DFT results

1. gas-phase reaction PBr → P + Br: r2SCAN-D4//PBE0-D3(BJ) bond dissociation enthalpy at 298 K 286.3 kJ/mol
2. bcc Mo(211) slab with one Ta adsorbate atom per surface supercell, surface cell area 146 Å²: PBEsol + Boltzmann transport (remark: the same calculation in r2SCAN missed its lab check) diffuseness 1 - p of electron scattering (share of drift momentum lost, 0 if specular) 0.642, added resistivity times thickness per surface of a thick film (averaged over current directions) 7.16 μΩ cm nm, added resistivity times thickness per surface of a thick film (current along [1-1-1]) 6.52 μΩ cm nm, added resistivity times thickness per surface of a thick film (current along [01-1]) 7.80 μΩ cm nm, diffuse-scattering cross-section per defect 31.4 Å², rise in resistivity times thickness over the clean surface's, scaled to one defect per nm² 3.50 μΩ cm nm
3. rutile TiO2 with 2 Bi for Ti and 1 O vacancy in 8 formula units, lowest arrangement found, stress-free, space group Cm: r2SCAN+rVV10 (remark: not checked against measurements) calculated band gap 2.33 eV
4. 4H-SiC (P63mc), interstitial Cl, in the lowest form on its migration path: r²SCAN (remark: a rival form or path lies close; not checked against measurements) lowest principal value of the elastic dipole (positive if it expands the crystal) (charge -1, Fermi level at the valence band top) 17.5 eV, middle principal value of the elastic dipole (positive if it expands the crystal) (charge -1, Fermi level at the valence band top) 20.2 eV, highest principal value of the elastic dipole (positive if it expands the crystal) (charge -1, Fermi level at the valence band top) 45.3 eV
5. ZnInGaO₄ (indium gallium zinc oxide) (No. 160), lanthanum replacing zinc (LaZn), ordered cell, defect charge +1, defect density 1e20 cm⁻³, relaxation time approximation at 300 K, scattering by free carriers not included: r2SCAN + T-matrix and Boltzmann transport (remark: this method missed its lab check on dopants that give free carriers; the defect's scattering is probably a little low; the real, disordered material conducts heat much less well) phonon frequency (below which 50% of the heat is carried) 1.8 THz, phonon mean free path (below which 50% of the heat is carried) 67 nm
6. clean Si₀.₅Ge₀.₅(100) with the p(2×2) buckled-dimer reconstruction, recoil ejection of Si from the surface, kick along the outward normal to the Si atom, which has 2 Si-Ge and 1 Si-Si bonds to the surface and lies 0.90 Å below the highest atom, 1.22 nm² cell at 0 K, one trajectory after a recoil of 6.718 eV: r2SCAN molecular dynamics kinetic energy of the Si along the normal (at 88.49 fs) 0.49 eV, kinetic energy of the Si along the normal (at 116.31 fs) 0.30 eV, kinetic energy of the Si along the normal (at 156.06 fs) 0.17 eV
7. Ca+Hf co-substituted rocksalt GaN (cation-site fractions: 8.33% Ca, 8.33% Hf), zero stress, one Ga₄₀Ca₄Hf₄N₄₈ special quasirandom structure (SQS): r2SCAN+rVV10 volume per cation site 20.07 Å³
8. bare TiN(100) surface, reaction MoCl5 → MoCl4* + Cl* at a full inhibitor layer of hexanethiol (bound by HexSH → C6H13S* + ½ H2; 5.6 per nm²), less one molecule per cell,, supercell area 1.78 nm², p_gas = 10 Pa: transition-state theory on optB88-vdW//r2SCAN+rVV10 (remark: not checked against measurements; from a constrained structure, not a true saddle; the adsorbed precursor is ionized, so this holds only at about one per cell; the inhibitors move aside, over an unknown barrier; the top may be a constrained point on the way into the layer; with estimated vibrations) Arrhenius activation energy of the reaction from the adsorbed state (400 °C) 0.61 eV, log10 of the rate constant of the reaction from the adsorbed state in s⁻¹ (400 °C) 7.6